| formula | system | functional | remark | result |
|---|---|---|---|---|
| Si-for-Hf substitution in a monoclinic HfO$_{2}$(010) stack with TiN(001) electrodes on both sides | within the monoclinic HfO$_{2}$ layer, d = 3.1 Å from the electrode's outermost plane, interface 1, 7 O neighbours, 9.4×10¹³ cm^-2 | PBEsol | one site in one model; includes another atom's leaving its site; includes a wider rearrangement of the stack; not checked against measurements | ΔE$_{f}$ at E$_{F}$ = E$_{F}$(electrode), w.r.t. Si and hcp-Hf 1.93 eV |
| O vacancy in an a-ZrO$_{2}$ stack contacted on both sides by TiN(001) electrodes | in amorphous ZrO$_{2}$, 7.9 Å from the outermost electrode layer at interface 1, site with 4 Zr nearest neighbours, areal density 8.6×10¹³ cm⁻² | HSE06 | one site in one model; only metastable here; includes a wider rearrangement of the stack; a lone defect's would differ; far spins add noise; not checked against measurements | E$_{f}$(E$_{F}$,electrode) relative to molecular O$_{2}$ 5.47 eV; O scavenging energy, site to electrode interstitial (negative if favorable) 7.04 eV; oxygen scavenging energy of this site, with the O filling an existing N vacancy of the electrode (negative = favorable) 1.45 eV |
| H_i defect in an MIM stack, W(110)/a-HfO$_{2}$/W(110) | interface 1, 8.7 Å from the electrode's outermost plane, within the amorphous HfO$_{2}$, 8.8×10¹³ per cm² | LAK | one site in one model; includes a wider rearrangement of the stack; only one void was searched; not checked against measurements | E$_{f}$(E$_{F}$,electrode) relative to molecular H$_{2}$ 0.13 eV |
| Cl-for-O substitution in the amorphous Al$_{2}$O$_{3}$ layer of an Mo(110)-electrode stack | in amorphous Al$_{2}$O$_{3}$, 9.0 Å from the outermost electrode layer at interface 2, site with 3 Al nearest neighbours, areal density 8.9×10¹³ cm⁻² | LAK | one site in one model; the defect moves or rebonds away from this site; includes a wider rearrangement of the stack; a lone defect's would differ; not checked against measurements | E$_{f}$(E$_{F}$,electrode) relative to molecular Cl$_{2}$ and molecular O$_{2}$ 3.65 eV |
| O vacancy in an a-HfO$_{2}$ stack contacted on both sides by Ti$_{3}$AlC(001) electrodes | 1.8 Å from the outermost atomic plane of the electrode at interface 1, coordinated by 1 Al and 2 Hf, 7.2×10¹³ cm⁻² | r²SCAN | one site in one model; not checked against measurements | E$_{f}$(E$_{F}$,electrode) relative to molecular O$_{2}$ 5.65 eV; O scavenging energy, site to electrode interstitial (negative if favorable) 1.28 eV; oxygen scavenging energy of this site, with the O filling an existing C vacancy of the electrode (negative = favorable) -0.21 eV; ΔE(O: this site → nearer interface), negative if favorable 0.73 eV |
| interstitial H defect in a metal/orthorhombic Hf$_{0.5}$Zr$_{0.5}$O$_{2}$/metal sandwich with W(001) as both electrodes | located in the electrode at a distance of 3.0 Å from interface #1, areal concentration 7.5×10¹³ cm⁻² | LAK | one site in one model; not checked against measurements | E$_{f}$(E$_{F}$,electrode) relative to molecular H$_{2}$ 0.72 eV |